First-principles data

GaHfMn3Nb(20-23) surface (space group #186); r2SCAN meta-GGA; surface energy: 2.26 J/m^2
As4Te4(301) surface (space group #14); r2SCAN+rVV10; surface energy: 0.24 J/m^2
Au2InMn (space group #225); r2SCAN meta-GGA (remark: the magnetic order is undecided); maximum magnetic moment on an individual atom: 4.26 μ_B; μ_0M_s: 0.69 T; magnitude of the spin polarisation of the Fermi-level density of states: 31 %; lowest energy among non-FM spin configurations, referenced to FM: -1 meV per magnetic atom
rock-salt CoO, start: r²SCAN; G0W0@r2SCAN; r2SCAN+G0W0 band gap: 2.01 eV; minimum spin-conserving direct band gap (r2SCAN+G0W0): 2.58 eV; spin splitting of the conduction band edge (r2SCAN+G0W0): 0.00 eV; valence band edge spin splitting (G0W0 on r2SCAN): 0.00 eV
Fe2P-type Pt2Ge (space group P-62m); r2SCAN meta-GGA; G: 33 GPa; Young modulus: 94 GPa
Be2MgTe5Zn2 (space group #115); r2SCAN+rVV10; mass density: 5.05 g cm⁻³; decomposition energy (negative if stable): 31 meV/atom; cohesive energy per atom: 3.12 eV/atom
GaPSZn (space group #160); r2SCAN meta-GGA; bulk modulus: 82 GPa
BaGa2MoS6 (space group #15); r2SCAN meta-GGA; cell volume per atom: 23.3 Å³ per atom
BIr2Sc2 (space group #47); r2SCAN meta-GGA; mass density: 10.29 g cm⁻³; decomposition energy (negative if stable): 250 meV/atom; cohesive energy per atom: 6.47 eV/atom; Fermi-level density of states: 0.45 per eV per atom
Mn2Sb2Zn (space group #38); r2SCAN meta-GGA; stabilization energy of the best altermagnetic state over the best non-altermagnetic state: -92.0 meV per magnetic atom
YZrO2N (space group Ibca); r2SCAN meta-GGA; heat of formation: -3.05 eV/atom
O4SiZn2 (space group #122); r2SCAN meta-GGA; bulk modulus: 150 GPa
AlBiSi2 (space group #17); r2SCAN+rVV10; cell volume per atom: 25.6 Å³ per atom
N2ScTa(20-21) surface (space group #194); r2SCAN meta-GGA; surface energy: 2.51 J/m^2
O3TaTl (space group #227); r2SCAN meta-GGA; heat of formation: -2.48 eV/atom
Ag3AsSn6 (space group #160); r2SCAN meta-GGA; mass density: 6.53 g cm⁻³; decomposition energy (negative if stable): 189 meV/atom; cohesive energy per atom: 2.93 eV/atom; Fermi-level density of states: 0.40 per eV per atom
O6RuV2 (space group #14); r2SCAN+U; calculated direct band gap: 0.22 eV
Co3RhSi2 (space group #166); r2SCAN meta-GGA (remark: the magnetic order is undecided); magnetization M: 0.55 μB/atom
GeOsRe3Tc5 (space group #6); r2SCAN meta-GGA; G: 126 GPa; Young modulus: 335 GPa
Mn4O5V (space group #87); r2SCAN+U; magnetization M: 0.00 μB/atom
As4WZn3 (space group #2); r2SCAN+rVV10; heat of formation: -0.06 eV/atom
Al6Ba3La6O35Re4Sr6 (space group #71); r2SCAN meta-GGA; calculated energy gap: 1.61 eV
Cu2CoSe3 (space group Pc); r2SCAN+rVV10; heat of formation: -0.24 eV/atom
Ac4AlB12Mn3Si4 (space group #21); r2SCAN meta-GGA; maximum magnetic moment on an individual atom: 3.56 μ_B; μ_0M_s: 0.00 T; magnitude of the spin polarisation of the Fermi-level density of states: 0.00 %; lowest energy among non-FM spin configurations, referenced to FM: -107 meV per magnetic atom
B3N8P3 (space group #5); HSE06 hybrid DFT; heat of formation: -0.57 eV/atom
CuMoNi2 (space group #59); r2SCAN meta-GGA; heat of formation: -0.03 eV/atom
KMgSb (space group #129); r2SCAN meta-GGA; ε_∞ (r2SCAN): 6.54
LaO5TiY (space group #11); r2SCAN meta-GGA; mass density: 5.11 g cm⁻³; decomposition energy (negative if stable): 18 meV/atom; cohesive energy per atom: 7.06 eV/atom
GePo2Sb2Te2 (space group #166); r2SCAN+rVV10; mass density: 7.39 g cm⁻³; decomposition energy (negative if stable): 5 meV/atom; cohesive energy per atom: 2.86 eV/atom; Fermi-level density of states: 0.00 per eV per atom
Br6Cs2ErTl (space group #14); HSE06 under pressure (with r2SCAN+rVV10's cells and pressures) (remark: 4f levels left out); HSE06 minimum direct gap deformation potential dE_g^dir/d ln V: 2.98 eV
Ag2CdSnTe4 (space group I-42m); r2SCAN+rVV10; mass density: 5.97 g cm⁻³; decomposition energy (negative if stable): 26 meV/atom; cohesive energy per atom: 2.87 eV/atom
F4FeNbO2 (space group #5); r2SCAN+U+rVV10; mass density: 4.05 g cm⁻³; decomposition energy (negative if stable): 4 meV/atom